[PBEsol] In4BAs4Sb in R3m: volume = 26 Å³ per atom